First-principles data

Calculations on Sr2ZnBi2 [Ibam] (+1.2% uniaxial strain along [001]) with SevenNet-l3i5 (machine-learned potential) yield an energy difference ΔE with respect to the unstrained lattice of 0.462 meV atom⁻¹ and a uniaxial stress σ (positive in tension) of 0.345 GPa.

Calculations on MoCr3 [Cmmm] (+2% [010] uniaxial strain) with SevenNet-l3i5 (machine-learned potential) yield an energy difference ΔE with respect to the unstrained lattice of 2.733 meV atom⁻¹ and a uniaxial stress σ (positive in tension) of 3.502 GPa.

Calculations on Fe3CoNi8 [P2/m] (+3% (010) biaxial strain) with MEAM (force field) yield an energy difference ΔE with respect to the unstrained lattice of 16.42 meV atom⁻¹ and an avg. in-plane stress (+ = tension) of 7.452 GPa.

With MACE-MPA-0 (machine-learned potential), we obtain for ordered Sc0.5In0.5N [C2/m] (under biaxial strain of +4.5% in the (001) plane, other dimensions fixed) an energy difference ΔE with respect to the unstrained lattice of 55.13 meV atom⁻¹ and an avg. in-plane stress (+ = tension) of 14.06 GPa.

With PBEsol, we obtain for Ge3SiC [R3m] (-1% uniaxial strain along [0001]) an energy difference ΔE with respect to the unstrained lattice of 1.231 meV atom⁻¹ and a uniaxial stress σ (positive in tension) of -2.132 GPa.

With PET-OMat-S+D3(BJ) (machine-learned potential), we obtain for ordered Cd0.5Zn0.5S [P3m1] (+1.2% (0001) biaxial strain) an energy difference ΔE with respect to the unstrained lattice of 2.082 meV atom⁻¹ and an avg. in-plane stress (+ = tension) of 1.245 GPa.

Calculations on MnCoNi6 [P4/mmm] (-1% [001] uniaxial strain) with SevenNet-l3i5 (machine-learned potential) yield an energy difference ΔE with respect to the unstrained lattice of 0.470 meV atom⁻¹ and a uniaxial stress σ (positive in tension) of -1.341 GPa.

Calculations on ordered CdSe0.5Te0.5 [Cm] (under biaxial strain of +2% in the (001) plane, other dimensions fixed) with PBEsol yield an energy difference ΔE with respect to the unstrained lattice of 6.924 meV atom⁻¹ and an avg. in-plane stress (+ = tension) of 1.913 GPa.

Calculations on Mn3Fe3Ni4 [P4/mmm] (+3.6% [110] uniaxial strain) with PET-OMat-S (machine-learned potential) yield an energy difference ΔE with respect to the unstrained lattice of 4.504 meV atom⁻¹ and a uniaxial stress σ (positive in tension) of 3.670 GPa.

Calculations on SnSiO4 [Cmmm] (+1.5% biaxial strain in the (001) plane) with rigid-ion Morse (force field) yield an energy difference ΔE with respect to the unstrained lattice of 6.662 meV atom⁻¹ and an avg. in-plane stress (+ = tension) of 6.908 GPa.

Calculations on TaNbC [P3m1] (+1.5% (10-10) biaxial strain) with PBEsol yield an energy difference ΔE with respect to the unstrained lattice of 8.765 meV atom⁻¹ and an avg. in-plane stress (+ = tension) of 6.655 GPa.

With PET-OMat-S+D3(BJ) (machine-learned potential), we obtain for a sheet of HfSnSe2S2 (+1.6% uniaxial strain in its plane, at right angles to a shortest lattice vector) an energy difference ΔE with respect to the unstrained lattice of 1.676 meV atom⁻¹ and an in-plane uniaxial stress (+ tensile, − compressive) of 0.821 N/m.